formula  symmetry  case  theory  remark  result
C7H6FN3O4S2  P1  +2.4% (001) biaxial strain, out-of-plane dimension fixed  rVV10  doubtful  hole conductivity effective mass (directional harmonic mean) 4.926 m_e
alpha-cristobalite SiO2  -  +2.25% [001]/[100] shear strain  mBEEF  -  hole conductivity effective mass (directional harmonic mean) 1.801 m_e; strain energy per atom 1.841 meV per atom; τ 1.775 GPa
silver zinc gallium sulfide Ag2ZnGa2S5  Cm  -1.5% (001) biaxial strain, out-of-plane dimension fixed  DFT (r2SCAN)  -  hole conductivity effective mass (directional harmonic mean) 0.803 m_e; average in-plane stress (σ_xx + σ_yy)/2 (tensile > 0) -2.459 GPa
C5H9NSe3S  P1  -  PBEsol+D3(BJ)  doubtful  hole conductivity effective mass (directional harmonic mean) 3.314 m_e
SiI3At  Pmn2_1  pressure: 4 GPa  rev-vdW-DF2  -  hole conductivity effective mass (directional harmonic mean) 0.656 m_e
C2H3P5O2  P212121  -  DFT (LDA)  -  hole conductivity effective mass (directional harmonic mean) 1.963 m_e
TlAsH4  C2  -  DFT-PBEsol  doubtful  hole conductivity effective mass (directional harmonic mean) 0.434 m_e
Kr  Fm-3m  -  HSE06+D3  doubtful: two programs disagree under rVV10  hole conductivity effective mass (directional harmonic mean) 2.855 m_e